First-principles data

| compound | symmetry | case | functional | remark | result |
|---|---|---|---|---|---|
| monoclinic HgC4N3H5Cl2(0 1 1) slab | P21/m | top layer Cl (out of HCl2), then Hg, from the bulk band edges | r²SCAN+rVV10 | - | ionization energy 6.69 eV |
| elemental silicon (Si) | - | interstitial C | DFT-HSE06 | shallow levels aren't counted | highest stable charge 1 e; lowest stable charge -1 e |
| triclinic BaCa2Ge3O9(0 1 -1) slab | P-1 | top layer 2 O, then CaO | DFT-r2SCAN | - | surface energy 0.69 J/m² |
| cubic Cu3Sb4Y3(1 0 0) slab | I-43d | top layer a half-occupied layer of YCu, then 2 Sb, from the bulk band edges | DFT-r2SCAN | - | electron affinity 3.80 eV |